{"formula": "tetragonal W₂Ir₉Pd intermetallic", "sg": "P4/mmm", "xc": "r2SCAN", "theoretical bandgap energy [eV]": 0.00}
{"formula": "monoclinic C₁₄H₈N₂O₄", "sg": "Pc", "xc": "HSE06", "theoretical bandgap energy [eV]": 2.97}
{"formula": "orthorhombic ScIrIn₂ intermetallic", "sg": "Cmcm", "xc": "r2SCAN", "theoretical bandgap energy [eV]": 0.00}
{"formula": "triclinic Li₂Fe₄O₃F₈", "sg": "P1̄", "xc": "r²SCAN+U", "theoretical bandgap energy [eV]": 2.63}
{"formula": "BaIr2GaSn", "sg": "P4/nmm", "xc": "r2SCAN", "theoretical bandgap energy [eV]": 0.00}
{"formula": "trigonal Ba₃AgSb₂O₉", "sg": "P3̄m1", "xc": "HSE06", "theoretical bandgap energy [eV]": 0.00}
{"formula": "NbPtAu", "sg": "Cmcm", "xc": "r2SCAN", "theoretical bandgap energy [eV]": 0.00}
{"formula": "Ra2CeTaO6", "sg": "C2/m", "xc": "HSE06", "theoretical bandgap energy [eV]": 2.49}
{"formula": "monoclinic FeC₆O₄Cl₂·3H₂O", "sg": "C2/c", "xc": "r²SCAN+U+rVV10", "theoretical bandgap energy [eV]": 0.74}
{"formula": "rhombohedral potassium copper zinc fluoride (K₂Cu₃ZnF₁₂)", "sg": "R3̄m", "xc": "HSE06", "theoretical bandgap energy [eV]": 0.00}
{"formula": "SrLa8Co4", "sg": "I4/m", "xc": "r2SCAN", "theoretical bandgap energy [eV]": 0.00}
{"formula": "orthorhombic BaZn₅ intermetallic", "sg": "Pnma", "xc": "r2SCAN", "theoretical bandgap energy [eV]": 0.00}
{"formula": "monoclinic CaLaCoFeO₆", "sg": "Pc", "xc": "HSE06", "theoretical bandgap energy [eV]": 1.22}
{"formula": "triclinic C₁₂H₁₈Cl₂N₂O₂", "sg": "P1̄", "xc": "HSE06", "theoretical bandgap energy [eV]": 3.98}
{"formula": "cubic strontium nickel zirconium oxide (Sr₂NiZrO₆)", "sg": "Fm3̄m", "xc": "HSE06", "theoretical bandgap energy [eV]": 2.25}
{"formula": "nchwaningite (Mn₂SiO₃(OH)₂·H₂O)", "xc": "r²SCAN+U+rVV10", "theoretical bandgap energy [eV]": 2.91}
{"formula": "orthorhombic PaI₂Br₂", "sg": "Pbam", "xc": "HSE06", "theoretical bandgap energy [eV]": 2.21}
{"formula": "monoclinic cesium bismuth uranium sulfide (Cs₂Bi₂US₆)", "sg": "C2/m", "xc": "HSE06", "theoretical bandgap energy [eV]": 2.70}
{"formula": "monoclinic HfZrTiNi₄As₄", "sg": "Pm", "xc": "HSE06", "theoretical bandgap energy [eV]": 0.00}
{"formula": "hexagonal Na₃Sr₃Sb₂As", "sg": "P6̄2m", "xc": "r²SCAN+rVV10", "theoretical bandgap energy [eV]": 1.56}
{"formula": "tetragonal LiAcOBr₂", "sg": "P4/nmm", "xc": "HSE06", "theoretical bandgap energy [eV]": 5.29}
{"formula": "rhombohedral Sc₃MgCo₈ intermetallic", "sg": "R3m", "xc": "r2SCAN", "theoretical bandgap energy [eV]": 0.00}
{"formula": "monoclinic lanthanum aluminum telluride (LaAlTe₃)", "sg": "C2/m", "xc": "HSE06", "theoretical bandgap energy [eV]": 1.31}
{"formula": "monoclinic NbPd₈Al₂ intermetallic", "sg": "C2/m", "xc": "r2SCAN", "theoretical bandgap energy [eV]": 0.00}